O vacancy with 2 N in place of 2 O beside it near the interface of amorphous Al2O3 on amorphous InGa3Zn2O8, 0.3 Å from interface 1 on the amorphous InGa3Zn2O8 side / HISS (remark: one site in one model; a metastable level in HSE06; the same calculation in HSE06 missed its lab check) / transition level above valence band of amorphous InGa3Zn2O8 (+1/0): 2.57 eV
an O vacancy with added H near the interface of amorphous HfO2 on amorphous InGa3Zn2O8, 1.4 Å into the amorphous InGa3Zn2O8 from interface 1 / r2SCAN (remark: one site in one model; a metastable level in HSE06; the glass itself may hold the carrier; the passivant doesn't stay bonded at the defect; includes a wider rearrangement of the stack; the same calculation in HSE06 missed its lab check) / transition level above valence band of amorphous InGa3Zn2O8 (+2/+1): 1.45 eV